We ran EAM (force field) on the (10-11) surface of Au4Al in R-3m (5.1 Å film) and found that its surface energy is 1.0 J/m2.
When a sheet of InGaSe2 in P-3m1 (1 layer) is calculated with rev-vdW-DF2 (remark: doubtful), the electron affinity is 4.8 eV.